DFT results

## Pb3WO6 (space group C2/m, monoclinic)
MACE-MPA-0 (machine-learned potential) results
bulk modulus K: 74 GPa